Calculated properties

According to r2SCAN meta-GGA, Cu₆Zn (R-3) has an E_form of 0.0 eV atom⁻¹. According to r2SCAN meta-GGA, BaYMg₂Au₄ (R-3m) has an E_form of -0.7 eV atom⁻¹. According to r2SCAN meta-GGA, V₂Ni₉Pd (P4/mmm) has an E_form of -0.1 eV atom⁻¹. At the r2SCAN meta-GGA level, Mg₆Pd₁₀Cu (P-31m) shows an E_form of -0.5 eV atom⁻¹.